| compound | symmetry | case | theory | remark | result | expt. |
|---|---|---|---|---|---|---|
| ZrTi4 | I4/m | (001) surface, 8.3 Å film | DFT (PBEsol) | - | surface energy 1.75 J/m2 | - |
| Br4 Na1 Tl3 | Cmmm, no. 65 | Te atom occupying a Br lattice site (next to 2 Na and 4 Tl), 25% Te-doped | r2SCAN+rVV10 | - | calculated widest gap near the Fermi level 1.461 eV; calculated gap between filled and empty levels 0.000 eV | - |
| La2Ni4P3 | I-4m2 | (100) surface, 7.9 Å film | N12 | doubtful: it includes the strain energy of another functional's geometry | surface energy 1.60 J/m2 | - |
| Al1 Ga1 N1 P1(11-20) surface | P3m1, no. 156 | film thickness 3.5 Å | DFT (PBEsol) | - | calculated smallest direct gap 2.488 eV | - |
| Ni1 Ru4 Y5(110) surface | P4/mmm, no. 123 | film thickness 4.8 Å | hybrid DFT (HSE06) | - | work function 2.89 eV | - |
| K1 Nb1 O3 | R-3, no. 148 | - | DFT (PBEsol) | - | density 3.979 g/cm³; mean distance to the nearest neighbour 2.057 Å; lattice constant a 5.438 Å; lattice constant c 17.60 Å; mean distance from K to its 6 nearest neighbours 2.709 Å | K1 Nb1 O3 (Amm2): density 4.64 g/cm³ (298 K) |
| Te8 Ti3 Zr1 | R-3m, no. 166 | 2D slab, 2-layer-thick film | r2SCAN+D3(BJ) | - | work function 4.99 eV | - |
| As1 Au1 Ca1 | - | (11-20) slab, ~11 Å thick, indexed on the ordered crystal's axes, outermost As replaced by Sb | DFT (PBEsol) | - | density of states within about 0.2 eV of the Fermi level 0.291 states/eV per atom | - |
| Mg4LaY | F-43m | In substituting for Mg, 1 in 32 | DFT (LDA) | - | density of states within about 0.4 eV of the Fermi level 1.045 states/eV per atom | - |
| Co1 H2 K1 O5 P1 | Pmn2_1, no. 31 | - | r2SCAN+rVV10 | - | largest spin moment on one atom 2.656 μB | - |
| In1 N8 Sc5 Y2 | C2/m, no. 12 | neutral missing Sc atom (site 3 of 3), 32-atom host supercell | optPBE-vdW | doubtful: the moment doesn't fit the electron count, so bands are partly filled on this k-mesh | calculated widest gap near the Fermi level 0.572 eV; calculated gap between filled and empty levels 0.000 eV | - |
| C1 La5 Se4 | I4, no. 79 | P atom occupying a Se lattice site, sublattice concentration 1/12 | PET-MAD-S 1.6 (machine-learned potential) | - | substitution energy 0.68 eV | - |